Compound	System	Method	Remark	Mean ΔE$_{rxn}$ from zero up to this coverage [eV]	Average ΔE of reaction over the coverage range from 10.4 per nm² to the present coverage [eV]
Cl/Si(111), coverage 11.7 Cl nm⁻², adsorbed on the clean 2×2 adatom/rest-atom reconstruction	reaction 1/2 Cl2(g) → Cl(surface), 1.53 nm² cell	HSE06//r2SCAN+rVV10	r2SCAN+rVV10 missed its lab check on metals; a rebuilt layer, which a real surface needn't reach	-2.18	-1.06